Computed values

* gas-phase ligand exchange between MoOCl$_3$ and Al(C$_2$H$_5$)$_3$ to form MoO(C$_2$H$_5$)Cl$_2$ and Al(C$_2$H$_5$)$_2$Cl: ωB97X-D3(BJ) Mo-C distance (new bond in the first product) 2.08 Å, Mo-C Mayer bond order (new bond in the first product) 1.09, Hirshfeld charge on the Mo in the first product 0.74 e, Al-Cl distance (new bond in the second product) 2.11 Å, Al-Cl Mayer bond order (new bond in the second product) 1.14, Hirshfeld charge on the Al in the second product 0.56 e